DFT results

L12 Au₃Ni (uniaxially strained by +1.5% along [110]) was studied in MACE-MPA-0 (machine-learned potential), where its strain energy per atom equals 1.004 meV per atom and its uniaxial stress σ (positive in tension) equals 1.241 GPa.
orthorhombic MoWP₂I₂ in Pmc2₁ ((010) biaxial strain, ε = -3%) was studied in rev-vdW-DF2, where its DOS within ~0.4 eV of E_F equals 0.566 states/eV per atom, its strain energy per atom equals 20.43 meV per atom and its mean biaxial stress (tension positive) equals -5.206 GPa.